formula & space group & functional & result \\
\hline
TaCuGa & I4/mmm & r²SCAN & Cu NQCC (absolute value) 7.91 MHz; frequency of the uppermost Cu NQR line 4.27 MHz; electric field gradient V$_{zz}$ at Ga 1.23 ×10²¹ V/m²; asymmetry parameter η of the Ga EFG tensor 0.00; Ga NQCC (absolute value) 5.09 MHz; frequency of the uppermost Ga NQR line 2.54 MHz \\
bismuth hafnium tantalum oxide BiHfTaO$_6$ & P$\bar{3}$1c & r²SCAN & density of states effective mass for electrons 1.9 m_e; effective density of states in the conduction band at 300 K 6.7e+19 cm⁻³; energy separation to the next conduction band 0.31 eV; valence-band hole effective mass 0.59 m_e; hole DOS effective mass 0.58 m_e; effective density of states for holes at T = 300 K 1.1e+19 cm⁻³ \\
AsN & C2/m & HSE06 & calculated min. direct gap 2.79 eV; calculated E$_{gap}$ with SO coupling 2.10 eV; calculated lowest direct bandgap including spin-orbit interaction 2.78 eV \\
NpSeBr & Pmmn & r2SCAN+rVV10 shifted to the HSE06 gap & refractive index n$_a$ at 589 nm 2.56; refractive index n along [010] at λ = 589 nm 2.65; RI at 589 nm (along c) 2.27 \\
Cd(N$_2$H$_5$)$_2$(SO$_4$)$_2$ & P$\bar{1}$ & r2SCAN+rVV10 & E_above_hull 98 meV/atom; cohesive energy 3.80 eV/atom; mass per unit volume 2.76 g/cm^3 \\
palladium tin phosphide Pd$_2$SnP & Pnma & r²SCAN & width of the hyperbolic region 0.00 eV; average imaginary part of the interband relative permittivity (800–2500 nm) 39 \\
RbYCo2Cl8 & C2/m & r2SCAN+U+rVV10 & shortest Co–Cl distance 2.21 Å; shortest Y–Cl distance 2.62 Å; shortest Rb–Cl distance 3.31 Å \\
barium niobium oxide BaNb$_2$O$_4$ & Pbcm & r²SCAN & stiffness coefficient c$_{44}$ 17.9 GPa; stiffness coefficient c$_{55}$ 110 GPa; stiffness coefficient c$_{66}$ 46.0 GPa \\